Computed values

SOGGA run on Ga3In2P4Sb (R3m) finished: bulk modulus = 70 GPa
PBEsol run on Zn2RbCsSb2 (P-3m1) finished: bulk modulus = 27 GPa
PBEsol run on Ga2InLuN4 (I-4) finished: bulk modulus = 155 GPa
PET-OMat-S (machine-learned potential) run on MoNi2Zn (P4/mmm) finished: bulk modulus = 186 GPa
rVV10 run on Hf3S5Se (Cm) finished: bulk modulus = 38 GPa
PBEsol run on Mg5SrSb4 (P-3m1) finished: bulk modulus = 43 GPa
PBEsol run on Zr3Si5 (P-62m) finished: bulk modulus = 133 GPa
MACE-MPA-0 (machine-learned potential) run on AuNaLi2O (P4/mmm) finished: bulk modulus = 47 GPa
r2SCAN run on Sr2SbI (R-3m) finished: bulk modulus = 24 GPa
HSE06 run on Nb2TaB6 (R-3m) finished: bulk modulus = 315 GPa
PET-OMAD-S (machine-learned potential) run on Mo2ZrN3 (P-6m2) finished: bulk modulus = 292 GPa
PET-OMat-S (machine-learned potential) run on Zn3SSeTe (Imm2) finished: bulk modulus = 54 GPa
PET-OMAD-S (machine-learned potential) run on GaPtLaN (P4/nmm) finished: bulk modulus = 137 GPa
r2SCAN run on marcasite iron(II) disulfide (Pnnm), at 2 gigapascals finished: bulk modulus = 166 GPa [observed: FeS2 (marcasite, Pnnm) at ambient pressure: bulk modulus 146.5 GPa (298 K, DAC XRD compression)]
HISS run on ZnCoSb (F-43m) finished: bulk modulus = 129 GPa
PBEsol run on Sn2NaKBr6 (R3) finished: bulk modulus = 19 GPa
PBEsol+D3(BJ)-ATM run on Rb2SeCl4Br2 (I4/mmm) finished: bulk modulus = 19 GPa
PBEsol run on Sr2PtZn (P4/mmm) finished: bulk modulus = 42 GPa
GFN1-xTB (tight binding) run on Sn3Ge2Si (P3m1) finished: bulk modulus = 66 GPa
HSE06 run on Al3PdSr (I4mm) finished: bulk modulus = 71 GPa
PBEsol run on LaPdGe2Sn (I4mm) finished: bulk modulus = 92 GPa
PET-MAD-S 1.6 (machine-learned potential) run on Ca6MgCd3Al2 (I4mm) finished: bulk modulus = 33 GPa
PET-MAD-S 1.6 (machine-learned potential) run on Ba2Ag2AsBi (P-6m2) finished: bulk modulus = 42 GPa
r2SCAN run on WCd2MgO6 (R3) finished: bulk modulus = 140 GPa
PET-OMat-S (machine-learned potential) run on RhMoWTa (P4mm) finished: bulk modulus = 240 GPa
PBEsol run on Zn4SSe2Te (I-4) finished: bulk modulus = 64 GPa
PET-OMAD-S (machine-learned potential) run on Pd2LaSb (R-3m) finished: bulk modulus = 89 GPa
PBEsol run on Mo2Hf2CN3 (P4/mmm) finished: bulk modulus = 312 GPa
PET-MAD-S 1.6 (machine-learned potential) run on GaAlIn4Sc6 (I4/mmm) finished: bulk modulus = 60 GPa
r2SCAN run on CdSn3Se4 (Pm-3m) finished: bulk modulus = 56 GPa
PET-OMat-S (machine-learned potential) run on Zr2AuAg (P4/mmm) finished: bulk modulus = 109 GPa
MACE-MPA-0 (machine-learned potential) run on GdGaO3 (gadolinium orthogallate) (R3c) finished: bulk modulus = 121 GPa